DFT results

| compound | space group | theory | result |
|---|---|---|---|
| Ca4Pt3Ag | Pmm2 | DFT (r2SCAN) | calculated band-gap energy 0.00 eV |
| BaAgZn2 | R3m | DFT (r2SCAN) | ρλ along the worst axis 38.8 ×10⁻¹⁶ Ω m² |